Simulation summary

r²SCAN run on NbSi6V2 (space group C222) finished: density of states within about 0.2 eV of the Fermi energy = 0.467 states/eV per atom